First-principles data

We ran M06-SX on Rb₂CuBr₇ (space group I4/mmm) and found that its mean electron effective mass is 0.41 m_e.
When Cs₄Au₂PSb (space group Amm2) is calculated with TPSS, the mean electron effective mass is 0.48 m_e.
When LiBSe₂ (space group I4̄2d) is calculated with DFT (r2SCAN), the mean electron effective mass is 0.40 m_e.
When Mg₃TeSe₂ (space group Immm) ((010)-plane biaxial strain: +2%) is calculated with OFR2, the mean electron effective mass is 0.27 m_e.
We ran DFT (PBEsol) on InScO₃ (space group R3m) and found that its mean electron effective mass is 0.29 m_e.
In the lab, TiO2 (anatase, I41/amd) shows an electron mass of 1 m_e (single crystal). We ran DFT (PBEsol) on hollandite titanium(IV) oxide and found that its mean electron effective mass is 1.57 m_e.
When trilead tetraoxide (space group Pbam) ((001)-plane biaxial strain: +1%) is calculated with hybrid DFT (HSE06), the mean electron effective mass is 0.48 m_e.
When C₇H₅NO₅ (space group P1̄) ((100)-plane biaxial strain: -0.8%) is calculated with HSE06+D3 (remark: doubtful), the mean electron effective mass is 2.99 m_e.